primitive tetragonal YRh4B4 by r2SCAN meta-GGA → lowest plasmon energy 18.88 eV, hyperbolic window width 0.00 eV
hexagonal RuBe2 in P6_3/mmc by r2SCAN meta-GGA → lowest plasmon energy 21.39 eV, hyperbolic window width 0.00 eV
tetragonal Ta5W4 in I4/mmm by r2SCAN meta-GGA → lowest plasmon energy 21.70 eV, hyperbolic window width 0.00 eV
cubic TaW in Fd-3m by r2SCAN meta-GGA → lowest plasmon energy 22.76 eV